Simulation summary

ScV4Ru5 (1 1 0) surface (P4/mmm, No. 123), 6.4 Å thick by HSE06 -> DOS within ~0.2 eV of EF 0.513 states/eV per atom
Ti8ZnSb2 (1 0 0) surface (C2/m, No. 12), 13.5 Å thick by r²SCAN+rVV10 -> DOS within ~0.2 eV of EF 1.119 states/eV per atom
YAgAl (P-62m), (10-10) surface, 18.6 Å film by r2SCAN -> average distance from each atom to its closest neighbor 2.811 Å, extent of the slab's atomic coordinates along the surface normal 17.36 Å, shortest interatomic distance d_min 2.661 Å
Pb4SeTeS2 (Cmmm, No. 65) by r2SCAN (remark: doubtful: the cell and its end members may not have kept one structure) -> mixing energy relative to Pb4SeTe3 and Pb4SeS3 in the Cmmm structure 40.77 meV atom⁻¹
KVF2Cl2 (P4/mmm) by HSE06 -> net magnetization 0.33 Bohr magnetons per atom
Sr3Ca2Al5Sn (P-6m2, No. 187), neutral H in an interstitial position, periodic cell with 33 atoms by PBEsol -> DOS within ~0.4 eV of EF 0.451 states/eV per atom
CoNi2Ir (P4/mmm, No. 123) by PBEsol -> DOS within ~0.4 eV of EF 1.340 states/eV per atom, spin polarisation in the vicinity of the Fermi level -35.11 %, maximum site-projected spin moment 1.798 Bohr magnetons
Sc4GeO8 (1 0 0) surface (C2/m, No. 12), 5.0 Å thick by PBEsol -> VBM depth below vacuum 6.21 eV
Ta5Mn4Rh (1 0 1) surface (P4/mmm, No. 123), 11.8 Å thick by PBEsol (remark: doubtful: two programs disagree under PBEsol) -> DOS within ~0.2 eV of EF 0.730 states/eV per atom, maximum site-projected spin moment 3.101 Bohr magnetons
Ni3GeSe4 (1 0 0) surface (I-42m, No. 121), 10.7 Å thick by r2SCAN -> surface formation energy 0.66 J m-2
MgZn5SSe5 (Pm, No. 6), neutral Mg-on-Zn antisite (site 4 of 5), relative to the pure elements, supercell of 24 atoms by PBEsol -> formation energy E_f -1.01 eV
La2Au3AgSi4 (P-4m2, No. 115) by SG4 -> DOS within ~0.4 eV of EF 0.327 states/eV per atom